crystal  symmetry  case  method  remark  surface energy σ [J/m2]
Co₃Si  Pm-3m  (111) face, thickness t = 11.9 Å  DFT (PBEsol)  -  2.2
SrScCuTe₃  Cmcm  (110) face, thickness t = 12.1 Å  GAM  doubtful: it includes the strain energy of another functional's geometry  0.3
BaAu₂Al₃  C2/m  (110) face, thickness t = 4.2 Å  PET-OMat-S (machine-learned potential)  -  0.7
Hf₅Zn  P4/mmm  (110) face, thickness t = 6.7 Å  hybrid DFT (HSE06)  doubtful: it includes the strain energy of another functional's geometry  1.8
MgLa₃Al₂  P-3m1  (10-10) face, thickness t = 9.3 Å  r2SCAN+D4  -  1.0
PtSn₂  P2₁/c  (100) face, thickness t = 12.1 Å  r2SCAN+SOC  doubtful: it includes the strain energy of another functional's geometry  0.9
Mg2SnSiP4  I-4  (100) surface, 8.7 Å film  r2SCAN+rVV10  -  1.2
Ti₂MoSb  P4/mmm  (110) face, thickness t = 12.0 Å  optB88-vdW  doubtful: it includes the strain energy of another functional's geometry  1.2
Ni₂Se₃  R-3c  (10-11) face, thickness t = 5.0 Å  AM05  doubtful: it includes the strain energy of another functional's geometry  0.7
MgSc₄AgZn₂  R-3m  (11-20) face, thickness t = 9.6 Å  MACE-MPA-0 (machine-learned potential)  -  1.1
Ta₃Mo₂Rh  P4/mmm  (101) face, thickness t = 9.1 Å  MACE-MPA-0 (machine-learned potential)  -  2.9
BaY₂S₃  P-3m1  (10-10) face, thickness t = 13.8 Å  hybrid DFT (HSE06)  doubtful: it includes the strain energy of another functional's geometry  1.1
ScCo₄Sn₂Ge₄  I-42m  (001) face, thickness t = 4.1 Å  DFT (PBEsol)  -  1.6
LiLaAg₂P₂  P-3m1  (10-10) face, thickness t = 7.4 Å  hybrid DFT (HSE06)  doubtful: it includes the strain energy of another functional's geometry  1.2
Fe₂Pt₃Ni  P4/mmm  (101) face, thickness t = 10.4 Å  DFT (PBEsol)  -  2.4
Mg₄RhPd₂Au  R-3m  (11-20) face, thickness t = 4.5 Å  DFT (PBEsol)  -  1.2
SrNiAs₂  Cmcm  (100) face, thickness t = 8.7 Å  DFT (PBEsol)  -  0.9
CoNiGe2  Pmn21  (010) surface, 15.9 Å film  DFT (r2SCAN)  -  2.4
L10 FeNi  P4/mmm  (110) surface, 5.2 Å film  DFT (r2SCAN)  doubtful: it includes the strain energy of another functional's geometry  2.5
FePt₂Ni₆  C2/m  (001) face, thickness t = 14.4 Å  EAM (force field)  -  3.2
HfTiAuCu  P4mm  (110) face, thickness t = 11.6 Å  r2SCAN+SOC  doubtful: it includes the strain energy of another functional's geometry  1.8
La₅Cu₄Zn  P4/mmm  (110) face, thickness t = 5.1 Å  hybrid DFT (HSE06)  doubtful: it includes the strain energy of another functional's geometry  0.8
Au₄Si  C222₁  (110) face, thickness t = 14.0 Å  DFT (r2SCAN)  -  0.9
Cr₈Ru  I4/mmm  (110) face, thickness t = 6.0 Å  MACE-MPA-0 (machine-learned potential)  -  3.0
PtNi₃Cu₂Al₄  P3m1  (11-20) face, thickness t = 4.0 Å  hybrid DFT (HSE06)  doubtful: it includes the strain energy of another functional's geometry  1.5
Na₂SrO₂  P-3m1  (11-20) face, thickness t = 11.2 Å  DFT (LDA)  doubtful: it includes the strain energy of another functional's geometry  1.1
MgGa2Al2  I4/mmm  (100) surface, 4.1 Å film  rMS-RPBEl  doubtful: it includes the strain energy of another functional's geometry  0.8
Ca₅PdAg₄  P4/mmm  (101) face, thickness t = 14.1 Å  DFT (r2SCAN)  -  0.8
Ir₂Ni  I4/mmm  (101) face, thickness t = 10.4 Å  DFT (r2SCAN)  -  2.8
Sc₃RuCo₂Sn₃  P-62m  (10-10) face, thickness t = 19.2 Å  BEEF-vdW  doubtful: it includes the strain energy of another functional's geometry  1.4
La3Pd  Pnma  (100) surface, 3.6 Å film  r2SCAN+SOC  -  1.0
Cu2GeTe3  Imm2  (010) surface, 6.3 Å film  hybrid DFT (HSE06)  doubtful: it includes the strain energy of another functional's geometry  0.3